{"formula": "amorphous SiO2 film surface with an areal OH density of 4.1/nm²", "case": "reaction O-H* + HfCl4 → O-HfCl3* + HCl at a full inhibitor layer of butylphosphonic acid (bound by BuPO3H2 + OH* → PC4H10O3* + H2O; 3.4 per nm²), less one molecule per cell,, simulation cell cross-section 1.45 nm²", "xc": "HSE06-D3(BJ)//r2SCAN+rVV10", "remark": "not checked against measurements; one patch of a glass that a learned potential made; the slab has a lower form", "apparent activation energy relative to the separated reactants [eV]": -1.17, "activation barrier relative to the adsorbed state [eV]": 1.23, "TS energy on the inhibited surface relative to that on the uninhibited surface, each at its best site [eV]": -0.44, "final-state energy with products adsorbed, relative to reactants at infinite separation [eV]": -1.22, "reaction energy from the separated reactants to the separated products [eV]": -1.15}
{"formula": "clean copper (111) surface", "case": "reaction Hf(NEtMe)4 → Hf(NEtMe)3* + NEtMe* (Hf(NEtMe)4 = tetrakis(ethylmethylamido)hafnium) at a full inhibitor layer of 3-hexyne (bound by hexyne → C6H9* + ½ H2; 2.7 per nm²), less one molecule per cell,, simulation cell cross-section 1.48 nm²", "xc": "r2SCAN+rVV10", "remark": "not checked against measurements; the inhibitors move aside, over an unknown barrier", "apparent activation energy relative to the separated reactants [eV]": 1.10, "activation barrier relative to the adsorbed state [eV]": 2.18, "TS energy on the inhibited surface relative to that on the uninhibited surface, each at its best site [eV]": 2.62, "final-state energy with products adsorbed, relative to reactants at infinite separation [eV]": 0.40}
{"formula": "amorphous Al2O3 film surface with an areal OH density of 7.2/nm²", "case": "reaction Mo(CO)6 → Mo(CO)5* + CO at a full inhibitor layer of methanesulfonic acid (bound by MeSO3H + OH* → CH3SO3* + H2O; 3.6 per nm²), simulation cell cross-section 1.11 nm²", "xc": "r2SCAN+rVV10", "remark": "not checked against measurements; an unconfirmed saddle; one patch of a glass that a learned potential made; the slab has a lower form", "apparent activation energy relative to the separated reactants [eV]": 2.35, "activation barrier relative to the adsorbed state [eV]": 2.87}
{"formula": "amorphous HfO2 with 6.7 OH per nm²", "case": "reaction O-H* + Ru(tmm)(CO)3 → O-Ru(CO)3(tmm·H)* (Ru(tmm)(CO)3 = tricarbonyl(trimethylenemethane)ruthenium) at a full inhibitor layer of trimethoxy(propyl)silane (bound by Si(nPr)(OMe)3 + H* → SiC5H13O2* + CH4O; 2.5 per nm²), 1.19 nm² cell", "xc": "HSE06-D3(BJ)//r2SCAN+rVV10", "remark": "not checked against measurements; from a constrained structure, not a true saddle; one patch of a glass that a learned potential made", "apparent activation energy relative to the separated reactants [eV]": 3.58, "activation barrier relative to the adsorbed state [eV]": 4.09, "TS energy on the inhibited surface relative to that on the uninhibited surface, each at its best site [eV]": 3.18}
{"formula": "amorphous Si3N4 surface with NH2 and NH densities of 4.3 and 4.3 nm⁻², respectively, bearing Mo(cht)(CO)2* formed from Mo(cht)(CO)3 by CO elimination", "case": "reaction Mo(cht)(CO)2* + H2 → MoH(cht)(CO)2* + H* (with that H on an atom that held the fragment), simulation cell cross-section 1.16 nm²", "xc": "rev-vdW-DF2//r2SCAN+rVV10", "remark": "not checked against measurements; a lower path may exist; its edge-sharing tetrahedra may be unusually reactive; one patch of a glass that a learned potential made; the reference surface relaxed to a lower form; the slab has a lower form", "apparent activation energy relative to the separated reactants [eV]": 1.00}
{"formula": "bare W(110)", "case": "reaction HfCp(NMe2)3 → Hf(C5H5)(NMe2)2* + NMe2* (HfCp(NMe2)3 = (cyclopentadienyl)tris(dimethylamido)hafnium) at a full inhibitor layer of butylphosphonic acid (bound by BuPO3H2 → PC4H10O3* + ½ H2; 5.4 per nm²), 1.48 nm² cell", "xc": "optB88-vdW//r2SCAN+rVV10", "remark": "not checked against measurements; a surface atom is drawn up, over an unknown barrier; from a constrained structure, not a true saddle", "apparent activation energy relative to the separated reactants [eV]": 8.83, "activation barrier relative to the adsorbed state [eV]": 9.74, "TS energy on the inhibited surface relative to that on the uninhibited surface, each at its best site [eV]": 11.06}
{"formula": "methylated silica glass (SiCOH) with three Si atoms for every two methyl groups (simulation cell Si27C18O45H54)", "case": "reaction Si-O + HCl → Si-Cl + H-O of one molecule with one Si-O bond, a single typical 1.62 Å bond between the attacked Si (bound to 4 O) and the leaving O (bound to 2 Si, bond angle 145°)", "xc": "r2SCAN on r2SCAN+rVV10 geometries", "remark": "barely checked against measurements; the glass is a bond-switching model; probably about 0.2 eV too low, to judge by coupled cluster on molecules", "transition state energy E_TS (referenced to the free gas and pristine glass) [eV]": 1.51, "activation barrier ΔE‡ referenced to the molecule's most stable precursor state at the bond [eV]": 1.66}
{"formula": "clean ruthenium (0001) surface", "case": "reaction CoCp(CO)2 → C7H4CoO2* + H* (by C-H scission; CoCp(CO)2 = dicarbonyl(cyclopentadienyl)cobalt) at a full inhibitor layer of butanethiol (bound by BuSH → C4H9S* + ½ H2; 5.7 per nm²), simulation cell cross-section 1.57 nm²", "xc": "rev-vdW-DF2//r2SCAN+rVV10", "remark": "not checked against measurements; a higher saddle may lie on the way; an unconfirmed saddle; the inhibitors move aside, over an unknown barrier", "apparent activation energy relative to the separated reactants [eV]": 2.86, "activation barrier relative to the adsorbed state [eV]": 3.19, "TS energy on the inhibited surface relative to that on the uninhibited surface, each at its best site [eV]": 5.58}